## m-HfO₂, Cd_Hf, charge -1, spin 1/2, about C1 symmetry, nucleus: O with 2 Hf at 2.08 to 2.13 Å, 1 O at 2.39 Å and 1 Cd at 2.46 Å, with the most spin
HSE results
remark: this charge is never the stable one
isotropic ¹⁷O hyperfine coupling a: -44.0 MHz
axial ¹⁷O hyperfine coupling b (A∥ = a + 2b): -110 MHz
quadrupole coupling eQVzz/h of ¹⁷O: -13.0 MHz
field-gradient asymmetry η: 0.31
net spin on the atom (in its Voronoi cell): 0.711 electrons
net s spin on the atom (in its PAW sphere): 0.011 electrons

## alpha-Al₂O₃ (R3̄c), Hf_Al–Hf_Al, charge -1, spin 1/2, about Ci symmetry, nucleus: O with 3 Al at 1.83 to 2.11 Å and 1 Hf at 2.13 Å, 2.13 Å from the atom with the most spin, mean of 2 alike
PBEsol on HSE06 geometries results
isotropic ¹⁷O hyperfine coupling a: -3.32 MHz
axial ¹⁷O hyperfine coupling b (A∥ = a + 2b): -4.17 MHz
quadrupole coupling eQVzz/h of ¹⁷O: 2.59 MHz
net spin on the atom (in its Voronoi cell): 0.050 electrons

## monoclinic ZrO2 (P21/c), Li on Zr's site, charge -2, spin 1/2, about C1 symmetry, nucleus: O with 3 Zr at 2.03 to 2.18 Å, 2.85 Å from the atom with the most spin
HSE results
remark: this charge is never the stable one
isotropic ¹⁷O hyperfine coupling a: -5.71 MHz
axial ¹⁷O hyperfine coupling b (A∥ = a + 2b): -5.51 MHz
quadrupole coupling eQVzz/h of ¹⁷O: -0.93 MHz
field-gradient asymmetry η: 0.46
net spin on the atom (in its Voronoi cell): 0.030 electrons
net s spin on the atom (in its PAW sphere): 0.001 electrons